With r²SCAN+rVV10, we obtain for C14H28N12O10 [#2] an energy above the hull (EAH) of 69 meV/atom, a crystal binding energy relative to isolated atoms of 4.59 eV per atom and a theoretical density of 1.71 g/cm³.
With r²SCAN+rVV10, we obtain for RbLiPbBr4 [#11] a ⟨q_Bader⟩(Rb) of 0.86 e, a ⟨q_Bader⟩(Li) of 0.88 e, a ⟨q_Bader⟩(Pb) of 1.23 e and a ⟨q_Bader⟩(Br) of -0.74 e.